Ru₃Ir₂ in P6̄m2, no. 187, iridium-site manganese (MnIr) (site 2 of 2), Mn doping level: 25%
functional: GGA-PBEsol
DOS within ~0.4 eV of E_F: 0.893 states/eV per atom